Simulation summary

The initial uptake of Hf(NO3)4 with no inhibitor on amorphous WO3 with 4.1 OH per nm² (a model of tungsten's native oxide) versus amorphous SiO2 with 4.1 OH per nm² (precursor at 10 Pa) was studied in transition-state theory on r²SCAN+rVV10 (no better than guessing on published processes) (remark: this method missed its lab check on sticking probabilities; first steps on ideal surfaces, not a film's selectivity; one patch of a glass that a learned potential made; the slab has a lower form; this approach missed its lab check on selectivity; uptake on oxidised W may be too high), where its decades of uptake selectivity, oxidised W over SiO2, at 250 °C equals 2.6 and its decades of uptake selectivity, oxidised W over SiO2, at 350 °C equals 3.2.